formula, space group, theory, remark, formation energy [eV/atom]
IrPdHf2, "Fm-3m, No. 225", DFT (PBEsol), -, -0.78
Ba2Ca2SiGeTe8, "Pm, No. 6", MACE-MPA-0 (machine-learned potential), -, -0.99
AgAuInBS4, I-4, rSCAN, doubtful: it includes the strain energy of another functional's geometry, -0.37
Mg4Mn4Sn2SiGe, "Imm2, No. 44", hybrid DFT (HSE06), -, -0.15